First-principles data

Q: What does r2SCAN+rVV10 give for InBa₂GeSe₅ [Cmc2₁]?
A: The Fermi-level density of states is 0.24 per eV per atom.

Q: What does r2SCAN+rVV10 give for C15H11N5O [P-1]?
A: The hole eff. mass (3° from [110]) is 1.1 m₀ and the hole effective mass at 23 degrees from the crystallographic a direction is 7.9 m₀.

Q: What does r2SCAN+rVV10 give for CrC₃N₃H₆S₆ [R3̄]?
A: The magnetic Curie temperature is 1.0 K, the MFA critical temperature T_c is 1.5 K, the Weiss temperature is 1.5 K and the magnon bandwidth is 0.59 meV.

Q: What does HSE06 give for La₃CF₅ [C2/c]?
A: The calculated E_g is 3.14 eV.

Task: estimate the r2SCAN result for ordered Pt₃Ga₀.₅Al₀.₅ [P4/mmm] (remark: metallic, and in good metals electrons carry most of the heat).
Answer: bulk-to-shear modulus ratio 2.66, longitudinal sound velocity 4.54 km/s, shear wave velocity 2.27 km/s, Debye sound velocity v_D 2.55 km/s, θ_D 309 K and minimum lattice thermal conductivity 0.84 W m⁻¹ K⁻¹

Q: What does r2SCAN give for Cu₂SrS₂ [I4/mmm]?
A: The electron effective mass in the ab plane is 0.28 m₀ and the electron effective mass along c is 2.7 m₀.

Q: What does HSE06 give for Pb₂Cs₃P₇O₂₁ [P1̄]?
A: The calculated E_g is 6.43 eV.

Task: estimate the r2SCAN+rVV10 result for C₄H₉FeN₂O₂S [C2/m].
Answer: E_form -0.21 eV/atom

Task: estimate the r2SCAN result for Cu₂Ba₂Te₄O₁₁Br₂ [P1̄].
Answer: hull distance 0.0 meV/atom, E_coh 4.13 eV/atom, volumetric mass density 5.52 g/cm³ and ΔE_f with SOC -1.508 eV/atom

Q: What does r2SCAN give for Ni4Pt [I4/m]?
A: The optical dielectric constant (real part, 633 nm) is -16 and the imaginary part of the dielectric constant at a wavelength of 633 nm is 24.

Q: What does r2SCAN give for AlZnZr₂ [P4/mmm]?
A: The reflectance at 450 nm is 48 %, the reflectance at 550 nm is 48 %, the reflectance at 633 nm is 51 % and the reflectance at 650 nm is 52 %.

Task: estimate the r2SCAN result for Ru₂YSrSi₂ [P4mm].
Answer: imaginary part of the interband dielectric function at 0.5 eV 25, imaginary part of the interband dielectric function at 0.75 eV 25, imaginary part of the interband dielectric function at 1 eV 23, imaginary part of the interband dielectric function at 1.25 eV 21, imaginary part of the interband dielectric function at 1.5 eV 15 and imaginary part of the interband dielectric function at 2 eV 13